Calculated properties

With LAK with a full core hole on r²SCAN geometries, we obtain for an O atom (neighbours In at 2.09 Å (which has 6 O), In at 2.10 Å (5 O), In at 2.11 Å (6 O)) in amorphous InGaZnO4 cooled from the melt at 3 K/ps (defect-free, melt-quenched sample 8, broadened by 1 eV, energy scale aligned to the experimental peak of ZnO) (remark: not checked against measurements; a learned potential made the glass) an oxygen K-edge photoabsorption cross section at peak 1 of 3 of 1.12 Mb, a cross section at the 2nd of 3 maxima in the O K-edge NEXAFS of 0.83 Mb and an O K-edge XANES peak cross-section (peak 3 of 3) of 0.37 Mb.
Calculations on an O atom (of a hydroxyl; neighbours Zn at 2.01 Å (which has 4 O), Zn at 2.06 Å (4 O), Zn at 2.10 Å (4 O); H at 0.968 Å; 0.97 Å from the defect) at interstitial H (charge +1; as a hydroxyl; nearest metals Zn at 2.6 Å, Zn at 2.6 Å, Zn at 2.7 Å, Zn at 3.1 Å and Ga at 3.4 Å) in amorphous GaZnO_x (Ga/Zn = 1/5) (convolved with a 1 eV broadening function, energies calibrated on the observed peak of ZnO) with r²SCAN with half a core hole (remark: not checked against measurements; a learned potential made the glass; includes a lasting rearrangement of the glass) yield an oxygen K-edge photoabsorption cross section at peak 1 of 3 of 1.17 Mb, a cross section at the 2nd of 3 maxima in the O K-edge NEXAFS of 0.95 Mb and an O K-edge XANES peak cross-section (peak 3 of 3) of 0.78 Mb.